{"compound": "LiNbO3", "space_group": "C2/c", "system": "(001) surface, 14.7 Å film", "method": "SevenNet-0 (machine-learned potential)", "γ_surf [J m-2]": 1.69}
{"compound": "M'-YTaO4", "space_group": "P2/c", "system": "(010) surface, 16.6 Å film", "method": "SevenNet-l3i5 (machine-learned potential)", "γ_surf [J m-2]": 0.59}
{"compound": "B2 W₀.₅Mo₀.₅(110) surface", "system": "4.5 Å film", "method": "PET-MAD-S 1.6 (machine-learned potential)", "γ_surf [J m-2]": 3.11}
{"compound": "Fe2CoAl", "space_group": "P4/mmm", "system": "(110) surface, 7.7 Å film", "method": "GGA-PBEsol", "γ_surf [J m-2]": 2.35}
{"compound": "TiNbRu2", "space_group": "P4/mmm", "system": "(110) surface, 8.6 Å film", "method": "PET-OMat-S (machine-learned potential)", "γ_surf [J m-2]": 2.26}
{"compound": "Nb2CN", "space_group": "P3m1", "system": "(11-20) surface, 5.0 Å film", "method": "vdW-DF-C09", "remark": "doubtful: it includes the strain energy of another functional's geometry", "γ_surf [J m-2]": 1.78}
{"compound": "cubic aluminum nitride(110) surface", "space_group": "No. 216", "system": "15.5 Å film", "method": "r²SCAN", "γ_surf [J m-2]": 2.52}
{"compound": "zinc blende gallium phosphide(110) surface", "space_group": "No. 216", "system": "5.8 Å film", "method": "PBEsol+D3(BJ)", "γ_surf [J m-2]": 1.20, "experiment": "surface energy = 1.5 J/m² (single crystal, (110) face, indentation bend fracture)"}
{"compound": "ZrN", "space_group": "P63/mmc", "system": "(10-10) surface, 5.5 Å film", "method": "PET-MAD-S 1.6 (machine-learned potential)", "γ_surf [J m-2]": 1.73}
{"compound": "InGaN2", "space_group": "R-3m", "system": "(11-20) surface, 4.7 Å film", "method": "r²SCAN", "γ_surf [J m-2]": 1.95}
{"compound": "Co-Fe compound CoFe", "space_group": "No. 67", "system": "(010) face, 7.9 Å film", "method": "MACE-MPA-0 (machine-learned potential)", "γ_surf [J m-2]": 2.33}
{"compound": "ordered AlP₀.₅As₀.₅(112̄0) surface", "space_group": "No. 160", "system": "5.9 Å film", "method": "GGA-PBEsol", "γ_surf [J m-2]": 0.94}
{"compound": "CuCrSe2", "space_group": "R3m", "system": "(11-20) surface, 5.5 Å film", "method": "GGA-PBEsol", "γ_surf [J m-2]": 0.60}
{"compound": "PtSeTe(112̄0) surface", "space_group": "No. 156", "system": "3.9 Å film", "method": "optB88-vdW", "γ_surf [J m-2]": 0.75}
{"compound": "Ag-Cu-Al compound Ag₂CuAl₂", "space_group": "No. 71", "system": "(010) face, 5.9 Å film", "method": "r²SCAN", "remark": "doubtful: it includes the strain energy of another functional's geometry", "γ_surf [J m-2]": 1.24}
{"compound": "ordered ZnS₀.₅Se₀.₅(112̄0) surface", "space_group": "No. 156", "system": "4.0 Å film", "method": "GGA-PBE", "γ_surf [J m-2]": 0.24}